First-principles data

a-InGaZnO4 obtained at a quenching rate of 3 K ps⁻¹, Zn atom (neighbours O at 2.05, 2.07, 2.15, 2.20 and 2.46 Å; nearest metal Ga at 2.77 Å; 3.36 Å from the defect) at an O vacancy holding one H (charge 0; as H on metal; the missing O was bonded to 2 In and 1 Ga; nearest metals Ga at 1.7 Å, In at 2.0 Å, In at 2.4 Å, Ga at 3.3 Å and Zn at 3.4 Å)
functional: LAK on r2SCAN geometries
remark: a learned potential made the glass; it may ionize in a larger cell; this form is never the stable one in HSE06
integrated s spin density within the atom's PAW sphere: 0.034 electrons
p-projected spin density integrated over the atomic PAW sphere: 0.029 electrons
n_d↑ − n_d↓ in the atom's PAW sphere: 0.016 electrons